First-principles data

According to HSE06, the Cr(Hf) defect in monoclinic HfO2 (net magnetization 2 μB (q = +2), 1 μB (q = +1)) (remark: the same atoms are lower as another defect; the host also self-traps holes; such energies were too low in their lab check) has a vertical valence-band-to-defect transition energy, initial charge +2 of 1.50 eV.